amorphous InGaZnO$_4$ (quenching rate = 270 K/ps) with one O atom replaced by N, mean across sites, E$_F$ at CBM, reservoirs ½N$_2$ and ½O$_2$ / DD-PBE0 (remark: a learned potential made the glass; not checked against measurements, and a related check on crystals missed; a single hole may be bound too weakly) / formation energy (charge 0) 4.78 eV
alpha-quartz SiO2 (P3221), Au on Si's site, net spin 2 μB at charge +1 and 1 μB at charge 0 / HISS (remark: such barriers missed their lab check, and real ones can be far lower) / Marcus capture barrier (hole capture at charge 0) 0.00 eV